4H-SiC, Si vacancy paired with As replacing Si, hk configuration on the Si sublattice, M = 2 μB (q = +1) and 3 μB (q = 0), metastable geometry in the +1 charge state / HISS (remark: the same atoms are lower as another defect; may be a broken-symmetry spin state; the spin is unsure; this method missed its lab check) / ε(+/0) − Ev 1.18 eV / Ec − ε(+/0) 2.50 eV